{"compound": "Cs2AgBiI6", "space_group": "Fm-3m", "method": "r2SCAN+rVV10", "E_f [eV atom⁻¹]": -1.00}
{"compound": "SnN2F2", "space_group": "Cm", "method": "r2SCAN+rVV10", "E_f [eV atom⁻¹]": -1.34}